1. Ba5CaZn4 (P4/mmm): r2SCAN meta-GGA average atomic basin volume of barium from Bader analysis 33.7 Å³, average atomic basin volume of calcium from Bader analysis 58.1 Å³, average atomic basin volume of zinc from Bader analysis 37.7 Å³
2. IrAg2Zn8 (Immm): r2SCAN meta-GGA plasma frequency 5.74 eV, vF,rms 8.61 ×10⁵ m/s, ρ0λ product 13.6 ×10⁻¹⁶ Ω m², ωp,min 4.48 eV, maximum plasma energy ħω_p 6.63 eV, ρλ product along the best axis 11.1 ×10⁻¹⁶ Ω m²
3. AgGaSn (P4/nmm): r2SCAN meta-GGA principal component of the electric field gradient at the silver site -3.48 ×10²¹ V/m², η of the EFG at Ag 0.00, principal component of the electric field gradient at the gallium site 2.08 ×10²¹ V/m², η of the EFG at Ga 0.00, Ga quadrupolar coupling magnitude 8.59 MHz, highest ν_NQR(Ga) 4.30 MHz
4. Tl3Pr2PmS6 (C2/m): r2SCAN+rVV10 electron density-of-states effective mass 2.9 mₑ, NC (300 K) 1.2e+20 cm⁻³, energy difference between the first and second conduction bands 0.22 eV, mh 0.36 mₑ, density of states effective mass of holes 0.37 mₑ, Nv at 300 K 5.6e+18 cm⁻³